At the LDA level, polar orthorhombic (Pca21) HfO<sub>2</sub> with Mg on 3.12% of the cation sites and compensating vacancies on 1.56% of the O sites (biaxially strained (+3%) (001) film, single Hf<sub>31</sub>MgO<sub>63</sub> SQS, coherent polarization reversal by exchange of the polar and nonpolar spacer layers) (remark: not checked against measurements) shows a switching barrier of 14.2 meV per formula unit, an energy of the reversed state relative to the start, with the dopants left in place of 10.7 meV per formula unit and a spontaneous polarization (half the charge switched along c) of 44.1 μC/cm². According to r²SCAN-D4/SMD//B3LYP-D4, H<sub>2</sub>O + Te(GeH<sub>3</sub>)(GeH<sub>2</sub>OH) → TeH(GeH<sub>3</sub>) + GeH<sub>2</sub>(OH)<sub>2</sub> (in water) (solutes in molecular (undissociated) form, 1 M in pure water, implicit solvation only) (remark: checked against only a few measurements) has a Gibbs energy of reaction at 25 °C of 19.6 kJ/mol. According to CCSD(T)//ωB97X-D3(BJ), the gas-phase dissociative ionization e⁻ + GeMeCl2 → GeMeCl + Cl⁺ + 2 e⁻ (remark: not checked against measurements) has a thermochemical threshold energy at 0 K of 15.46 eV. At the r²SCAN+rVV10 level, polar orthorhombic (Pca21) HfO<sub>2</sub> with Er on 6.25% of the cation sites and compensating vacancies on 1.56% of the O sites (stress-free boundary conditions, one quasirandom Hf<sub>30</sub>Er<sub>2</sub>O<sub>63</sub> simulation cell, whole-cell polarization switching that swaps polar and spacer layers) (remark: another path to the same state is lower; 4f levels left out) shows a volume per cation site (at the transition state) of 35.55 Å³ and a calculated band gap (at the transition state) of 3.99 eV. According to r²SCAN, lithium metaniobate (R3c) (LiNbO3-type structure, in hydrostatic tension) (remark: not checked against measurements; approximate; only a few wavevectors were tested) has a true stress at the first instability (an elastic one) of 8.78 GPa and an engineering mean linear strain at the first instability of 4.0 %. According to r²SCAN+rVV10, an N atom (bonded to H, C and N) of intact adsorbed 1,2,4-triazole on dried a-SiO<sub>2</sub> slab with a free OH coverage of 1.4 nm⁻² and strained Si exposed at the surface (surface coverage 0.69 nm⁻²) (remark: one small patch, and a learned potential made the glass; the surface is metastable, as it has a lower form) has a bond length N-H of 1.01 Å, a bond length N-C of 1.33 Å, a bond length N-N of 1.36 Å and a height above the adsorbate-free surface's top heavy atom of 1.9 Å. At the ωB97M-V//ωB97X-D3(BJ) level, the gas-phase dissociation W(NtBu)(NMe2)⁺ → W(NtBu)⁺ + NMe2 (remark: not checked against measurements; a ground state's spin is unsure; spin-contaminated) shows a dissociation energy at 0 K of 3.94 eV. According to rev-vdW-DF2, the RuHF<sub>4</sub>/Ru(0001) adsorption system (remark: this method missed its lab check) has a formation energy (against Ru(s), HF(g) and H2(g)) of -0.26 eV. At the RPBE//rev-vdW-DF2 level, decomposition of adsorbed CH<sub>3</sub>C(C)CH to adsorbed CH<sub>3</sub>CCH and adsorbed atomic carbon on Al/Sc-terminated Al<sub>3</sub>Sc(111) (remark: not checked against measurements; an adsorbed atom has sunk below the surface) shows a reaction energy (each species adsorbed separately) of 0.15 eV. At the ωB97M-V without VV10//ωB97X-D3(BJ) level, gaseous CrI3 (name: chromium triiodide) (remark: not checked against measurements) shows a mean static electronic polarizability of 23.3 Å³. According to PBEsol, Sc on In's site in zinc-blende InP (F-43m) (neutral) has an on-site force constant of Sc (in any direction) of 9.3 eV/Å². At the RPBE level, S substituting for Al at the Σ3 (112)[1-10] symmetric tilt grain boundary in CsCl-type RhAl (one solute atom per 0.87 nm²) (remark: not checked against measurements) shows a segregation energy from a substitutional site in bulk RhAl (negative if bound) (most stable site) of -1.10 eV.